monoclinic CsRbNa2BrCl3 (Cm) was studied in PET-MAD-S 1.6 (machine-learned potential), where its formation energy equals -2.10 eV/atom.

Within LDA, trigonal GeHf2C3 (P3m1) is found to have a formation energy of 0.04 eV/atom.

Within r2SCAN+SOC, Ba2SrCaCu (P4/mmm) (on the lattice of Ba2SrCaAg) is found to have a density of states within about 0.2 eV of the Fermi level of 0.987 states/eV per atom.

Within PBEsol, rhombohedral GePb3C3Sn (R3m) is found to have a lowest optical phonon at the zone centre (negative if imaginary) of 24.95 cm⁻¹.

NdFeSi3 (I4mm) was studied in PBEsol, where its density of states within about 0.2 eV of the Fermi level equals 1.435 states/eV per atom, its spin polarisation near the Fermi level equals 69.81 % and its largest spin moment on one atom equals 3.049 μB.

tetragonal Mg2CdZnS4 (P-42m) was studied in PBEsol, where its volume equals 22.2 Å³/atom.

Within GW (G0W0 from r2SCAN), trigonal MgCd7S8 (P3m1) is found to have a calculated band gap of 2.54 eV.

Within r2SCAN+D3(BJ), ZrTiSe2Te2 (P3m1) (+1% uniaxial strain along [11-20], other dimensions held) (remark: without LO-TO splitting) is found to have a highest zone-center phonon of 279 cm-1.

trigonal Ba2ZnF6 (P-3m1) (uniaxial strain ∥ [0001]: +1.5%, transverse dimensions constant) was studied in r2SCAN (remark: without LO-TO splitting), where its highest zone-center phonon equals 446 cm-1.

Within Stillinger-Weber (force field), monoclinic Hg4SSe3 (Cm) is found to have a lowest optical phonon at the zone centre (negative if imaginary) of 47.17 cm⁻¹.

RbMgP (P4/nmm) was studied in r2SCAN, where its electron effective mass equals 0.21 m_e.

trigonal LaZrZn2Sb2 (P-3m1) was studied in HSE06 (remark: without LO-TO splitting), where its highest zone-center phonon equals 207 cm-1.

Within LC-ωPBE, monoclinic Y2C3N6 (C2/m) (under biaxial strain of +1.2% in the (001) plane) is found to have a calculated band gap of 8.75 eV.

Within PBEsol, tetragonal Au2CuSn (P4/mmm) is found to have a formation energy of -0.02 eV/atom.

orthorhombic YSc2GaN4 (Pmm2) was studied in PBEsol, where its transverse speed of sound in a polycrystal equals 2.942 km/s and its elastic Debye temperature equals 407.4 K.

cubic Bi3FeO (Pm-3m) was studied in PBEsol (remark: not the ground state), where its volume equals 22.5 Å³/atom.

Within MACE-MPA-0 (machine-learned potential), LiIrSe2 (R-3m) (on the lattice of LiIrS2) (remark: without LO-TO splitting) is found to have a highest zone-center phonon of 266 cm-1.

Within r2SCAN, monoclinic LiSn2I5 (C2) (-1% [100] uniaxial strain) is found to have a lattice constant a of 14.01 Å, a lattice constant b of 6.351 Å, a lattice constant c of 9.951 Å, a density of 4.566 g/cm³, a mean distance to the nearest neighbour of 2.995 Å and a shortest distance from I to its first shell of neighbours of 2.892 Å.

tetragonal SnSi9 (I-4) was studied in GFN1-xTB (tight binding), where its elastic constant C13 equals 65.11 GPa, its elastic constant C33 equals 128.8 GPa, its elastic constant C44 equals 53.99 GPa, its Poisson's ratio (Hill average) equals 0.284, its Vickers hardness (empirical estimate) equals 6.560 GPa and its longitudinal speed of sound in a polycrystal equals 7.275 km/s.

Within PBEsol, monoclinic TlInSe (P21/m) is found to have a volume of 29.8 Å³/atom.

Within WC, delafossite LaCuO2 (R-3m) is found to have a lowest optical phonon at the zone centre (negative if imaginary) of 114.5 cm⁻¹.

tetragonal MgZnSi2P4 (I-4) was studied in PET-MAD-S 1.6+D3(BJ) (machine-learned potential), where its volume equals 19.7 Å³/atom.

Within PBEsol, tetragonal TaPt (P4/mmm) is found to have an elastic Debye temperature of 340.4 K.

tetragonal dihafnium silicide (I4/mcm) (-2% [110] uniaxial strain) was studied in TM, where its density of states within about 0.2 eV of the Fermi level equals 0.411 states/eV per atom, its energy relative to the unstrained cell equals 6.056 meV/atom and its uniaxial stress, positive in tension equals -5.239 GPa.

orthorhombic silicon disulfide (Pna21) ((001)-plane biaxial strain: +1.5%, cell clamped out of plane) was studied in HSE06, where its calculated band gap equals 4.17 eV.

Within MACE-MPA-0 (machine-learned potential), cubic TaNb3C4 (Pm-3m) is found to have a shear modulus (Hill average) of 188.7 GPa, a Young's modulus (Hill average) of 479.5 GPa, an elastic constant C11 of 690.0 GPa, an elastic constant C12 of 178.3 GPa, an elastic constant C44 of 153.6 GPa and a Poisson's ratio (Hill average) of 0.271.

trigonal Pd2CuAl3 (P-3m1) was studied in r2SCAN-L, where its formation energy equals -0.62 eV/atom.

tetragonal CdZrZn2 (P4/mmm) was studied in PBEsol, where its resistivity times mean free path, ρλ (mean over directions) equals 11.56 10⁻¹⁶ Ω m², its resistivity times mean free path, ρλ (in the basal plane) equals 10.68 10⁻¹⁶ Ω m², its resistivity times mean free path, ρλ (along c) equals 13.85 10⁻¹⁶ Ω m², its Poisson's ratio (Hill average) equals 0.316, its longitudinal speed of sound in a polycrystal equals 4.306 km/s and its transverse speed of sound in a polycrystal equals 2.235 km/s.

rhombohedral CdHg3Te4 (R3m) was studied in r2SCAN+D4, where its formation energy equals -0.27 eV/atom.

calcite-type magnesium carbonate (-1.5% [1-100] uniaxial strain) was studied in r2SCAN, where its energy relative to the unstrained cell equals 1.647 meV/atom and its uniaxial stress, positive in tension equals -3.512 GPa.

rhombohedral Mg4ZnS3Se2 (R3m) (under biaxial strain of -0.5% in the (0001) plane) was studied in PBEsol, where its energy relative to the unstrained cell equals 0.374 meV/atom and its mean in-plane stress, positive in tension equals -0.518 GPa.

Within r2SCAN, triclinic BaBSe3 (P1) (cell parameters taken from BaBS3) is found to have a lowest optical phonon at the zone centre (negative if imaginary) of 55.05 cm⁻¹, a mean electronic relative permittivity of 5.925 and a long-wavelength refractive index (mean over directions) of 2.434.